Calculated properties

According to DFT (r2SCAN), SrRhGa$_{4}$Ge$_{2}$ (space group P4/mmm) has a shear modulus G of 23 GPa and a tensile modulus of 62 GPa.

According to r2SCAN+rVV10, ordered BiTe$_{0.5}$S$_{2.5}$ (space group Pbam) has a net magnetic moment μ of 0.00 μ_B/atom.